Calculated properties

- Al₂NP in P3m1, #156, -1.5% (101̄0) biaxial strain: HSE06 (remark: doubtful: the step to a band edge, which was taken from another method's bands, may not hold here) calculated E_gap 0.00 eV
- SiGeO4 in P21/c, +0.75% biaxial strain in the (001) plane: PBE harmonic mean of the directional hole effective masses 1.356 m_0, E_strained − E_unstrained 1.153 meV/atom, direction-averaged in-plane stress σip (positive for tension) 3.099 GPa
- MgAg₂GeS₄ in I4̄, #82: PBE+D3(BJ) electron effective mass 0.18 m_0
- Sn₃Si₂GeO₁₂ in P2, #3, pressure: 2.5 GPa: PBE electron effective mass 0.40 m_0